DFT results

With r²SCAN+rVV10, we obtain for a free-standing (101) film of 6 cation layers cut from tetragonal (P42/nmc) HfO2 (indexed on a 3.6 × 3.6 × 5.2 Å cell, bare, doped with 1 Y for Hf and 1 interstitial H per 45 Å² cell, dopants in the second cation layer) (remark: this method missed its lab check; the doped film is only metastable; the doped film is only metastable with the dopants in the middle) a segregation energy from the film's middle (negative if favorable) of -0.646 eV per Y.
With r²SCAN with HSE06 band edges, we obtain for Ru on Zr's site in monoclinic ZrO2 in P21/c (with the pure elements as reservoirs) (remark: not checked against measurements) a formation energy with Fermi level in mid gap of 9.10 eV and a most stable charge with Fermi level in mid gap of 0.00 e.
Calculations on gaseous Co(CO)2(NO)(PH3) (name: dicarbonyl(nitrosyl)(phosphine)cobalt) with ωB97X-D3(BJ) yield a N-Co-P angle of 113 degrees.
With transition-state theory on r²SCAN+rVV10, we obtain for the reaction C2H5S* → C2H4 + S* + H* at a full inhibitor layer of ethanethiol (bound by EtSH + OH* → C2H5S* + H2O; 3.3 per nm²) on amorphous HfO2 film surface with an areal OH density of 6.7/nm² (lateral cell area: 1.19 nm²) (remark: this method missed its lab check on layers' densities and losses; one patch of a glass that a learned potential made; the reference surface relaxed to a lower form; with estimated vibrations) a log10 of the prefactor of the forward reaction in s⁻¹ (250 °C) of 12.6 and a log10 of the rate constant of the forward reaction in s⁻¹ (250 °C) of -6.0.
Calculations on the Σ55 (756)[11-2] symmetric tilt grain boundary in bcc Ta with PBEsol + spin-orbit coupling + Landauer transport (remark: the same calculation in r2SCAN missed its lab check) yield a specific resistance of 0.571 fΩ m², a mean electron reflection probability of 50.1 % and a Landauer conductance per area of 0.8773 ×10¹⁵ S/m².
With PBE0-D3(BJ)//ωB97X-D3(BJ), we obtain for the reaction AuO(g) + e⁻ → Au⁺(g) + O⁻(g) + e⁻ (remark: not checked against measurements; includes a large, rough spin-orbit shift) a thermochemical threshold energy at 0 K of 10.12 eV.
Calculations on the reaction Co(NMe2)* + Cl* → Co vacancy + CoCl(NMe2)(g) at a top Co atom (originally bonded to 5 Cl) on (10-14) surface of CoCl2 (lateral cell area of 1.49 nm²) with r²SCAN+rVV10 (remark: not checked against measurements) yield a desorption energy of the etch product of 3.07 eV.
Calculations on an orthorhombic (Pca2_1) Hf0.5Zr0.5O2(001) ferroelectric capacitor with Au(111) electrodes at zero bias (8 cation layers, ordered cation arrangement, fcc gold pseudomorphic to the film, single ferroelectric domain, abrupt junctions, P relative to centrosymmetric cubic fluorite) with RPBE on r²SCAN+rVV10 geometries (remark: not checked against measurements; an electrode reconstructed) yield an out-of-plane electric field in the film (negative if it opposes the polarization) of -0.3 MV/cm.
Calculations on an O atom (bonded to 2 In and 1 Ga; 2.72 Å from the defect) at interstitial H (charge -1; as H on metal; nearest metals Zn at 1.9 Å, In at 2.0 Å, In at 2.2 Å, Zn at 3.2 Å and Ga at 3.3 Å) in In-Ga-Zn oxide (amorphous, 5:1:6 metal atomic ratio) with DFT-r2SCAN (remark: such values missed their lab check; a learned potential made the glass; usually not the lowest form at this charge) yield a quadrupole coupling C_Q of ¹⁷O of 5.10 MHz and a field-gradient asymmetry η of 0.40.
Calculations on Mo substituting for one Rh atom 2.2 Å beneath the stepped Rh(211) surface with RPBE on rescaled rev-vdW-DF2 geometries (remark: the same calculation in rev-vdW-DF2 missed its lab check on pure metals) yield a substitution energy (Mo taken from solid Mo, Rh returned to solid Rh) of -1.14 eV and a segregation energy (from the like site 4.5 Å deep, negative if this site is favored) of -0.32 eV.
With DFT-PBEsol, we obtain for atomic C_ads on the (0001) face of Ru in P6_3/mmc, hexagonal (stepped (01-19), unreconstructed, step type: A (close-packed, square microfacet), step sequence: alternating A/B, avg. terrace width: 10.5 Å, C line density: 1 per 8.1 Å of step) (remark: not checked against measurements) a binding energy to the step (from its best terrace site to its best step site, positive if it gathers at steps) of 0.17 eV, a change in the step energy per length (on moving the C from the terrace to the step) of -22 meV/Å, a log10 of the ratio of its best step site's occupancy to its best terrace site's (dilute Boltzmann estimate at 25 °C) of 2.9, a log10 of the ratio of its best step site's occupancy to its best terrace site's (dilute Boltzmann estimate at 200 °C) of 1.9 and a log10 of the ratio of its best step site's occupancy to its best terrace site's (dilute Boltzmann estimate at 400 °C) of 1.3.
With PBEsol ΔSCF on r²SCAN geometries, we obtain for Au on the Zn site in wurtzite ZnO (charge +1, atom: O with 3 Zn at 2.00 to 2.08 Å and 1 Au at 2.06 Å, 2.1 Å from the defect) (remark: such values missed their lab check; less sure, as charge may have moved towards the hole) a core-level O 1s binding-energy shift (relative to the perfect crystal) of 0.74 eV.
Calculations on Al3Ni2 in P-3m1, trigonal (Al-rich by 0.2 at.%) with r²SCAN + dilute-defect thermodynamics (remark: this method missed its lab check on diffusion in compounds; a lower path may exist) yield an effective activation energy at 300 °C of diffusion by the Al antisite-vacancy pair, formation plus migration (in the basal plane) of 2.68 eV, an effective activation energy at 300 °C of diffusion by the Ni antisite-vacancy pair, formation plus migration (in the basal plane) of 7.49 eV and an effective activation energy at 300 °C of diffusion by the divacancy, formation plus migration (in the basal plane) of 4.63 eV.
With rev-vdW-DF2, we obtain for an adlayer of CO on Ru/Si-terminated CsCl-type RuSi(110) (0.97 nm² cell) (remark: not checked against measurements) a mean adsorption energy per adsorbate (negative if bound) (12.3 per nm²) of -1.04 eV.
Calculations on the reaction O(surface) + 2 HCl(g) → 2 Cl(surface) + H2O(g) on Cl-substituted a-Al2O3 (initially bare, 5.4 O nm⁻² replaced, 2 Cl for each) (lateral cell area of 1.11 nm²) with r²SCAN+rVV10 (remark: not checked against measurements; a rebuilt layer, which a real surface needn't reach; one patch of a glass that a learned potential made) yield a mean reaction energy (from zero up to this coverage) of -0.82 eV and a mean reaction energy (from 2.7 per nm² up to this coverage) of -0.09 eV.
Calculations on Si in an interstitial position in zinc-blende GaP with DFT-HSE06 (remark: a lower state may be missing; the guest may have taken a host atom's site; a further charge may be stable; this method missed its lab check) yield a lowest stable charge of -2 e.
Calculations on the reaction O-H* + GeH4 → O-GeH3* + H2 on amorphous SiO2 with 4.1 OH per nm² (1.45 nm² cell) with ωB97M-V//r²SCAN+rVV10 (remark: not checked against measurements; one patch of a glass that a learned potential made; the slab has a lower form) yield a reaction energy (from the separated reactants to the adsorbed products) of -0.32 eV, a reaction energy (from the separated reactants to the separated products) of -0.24 eV and a desorption energy of the gaseous product of 0.07 eV.
Calculations on gaseous InCl3(PMe3) (name: trichloro(trimethylphosphine)indium) with ωB97M-V//ωB97X-D3(BJ) yield a change in the cation's energy on relaxing from the neutral's geometry (the cation is in loosely held pieces) of -1.08 eV.
Calculations on N-doped Pca2₁ ZrO2 with N substituting on 3.12% of the anion sublattice and compensating O vacancies on 1.56% of O sites (unstrained Zr32O61N2 supercell) with r²SCAN+rVV10 (remark: not checked against measurements) yield a Hill bulk modulus of 216 GPa and a Hill shear modulus of 105 GPa.
Calculations on chlorine atom adsorbed on the clean (110) facet of InP (0.68 adsorbates per nm²) with RPBE-D3//r²SCAN+rVV10 (remark: the same calculation in r2SCAN+rVV10 missed its lab check) yield an adsorption energy (negative if bound) of -2.31 eV and an adsorption energy (against half a free Cl2 molecule) of -1.01 eV.
Calculations on GaMe3 adsorbed on Si(100)-(2×1), with one Cl on each dimer atom (molecular adsorption, coverage 0.85 nm⁻²) with RPA+rSE@PBEsol//r²SCAN+rVV10 (remark: not checked against measurements; at best metastable, as a reacted form is lower in r2SCAN+rVV10) yield an adsorption energy (negative if bound) of -0.37 eV.
With DFT (LDA), we obtain for an antiparallel bilayer of HfS2 sliding from AbC AcB to AbC BaC stacking (at -4% biaxial strain, sites lettered from the bottom, anions in capitals) (remark: not checked against measurements) a 2D elastic constant C11 of one layer of 109.2 N/m and a 2D elastic constant C12 of one layer of 26.7 N/m.
Calculations on an In atom (bonded to 5 O; 3.99 Å from the defect) at an O vacancy holding one H (charge -1; as H on metal; the missing O was bonded to 3 In; nearest metals In at 1.4 Å, In at 1.9 Å, In at 2.3 Å, In at 3.1 Å and In at 3.8 Å) in In2O3 with an amorphous structure with DFT-r2SCAN (remark: not checked against measurements; a learned potential made the glass; metals trap two of the electrons, and in HSE06 such forms are almost never as stable as charge +1; without the cell's charged background, about 0.2 eV higher per unit of positive charge; with the core hole its sign may differ) yield an initial-state In 1s binding-energy shift (relative to its element's mean in the defect-free film) of -0.05 eV and an initial-state In 1s binding-energy shift (relative to the same atom without the defect) of 0.03 eV.
With ωB97M-V/SMD//B3LYP-D4, we obtain for the second intermediate in the aqueous cleavage of the Si-Si bond of SiH(OSiH3)(SiH3)-SiH3 (a cluster model of silicon's native oxide) by F⁻ (3 further explicit waters, etchant at 1 mol/L, associative path; at this point: with the bond broken and a new group on the center) an intrinsic atomic orbital charge on the central Si of 1.28 e, an intrinsic atomic orbital charge on the leaving Si of -0.30 e and a Si-F Wiberg bond order (new bond) of 0.57.